First-principles data

- GeSiO4 (C2221), (110) surface, 15.2 Å film: PBEsol VBM depth below vacuum 8.28 eV